Formula & Symmetry & System & Theory & Remark & Relative energy E_rel vs. the C2/m (form 1) polymorph [meV/atom] \\
\hline
CrAsS4 & C2/m & started as C2 & PBEsol+SOC & doubtful: it includes the strain energy of another functional's geometry & 0.020 \\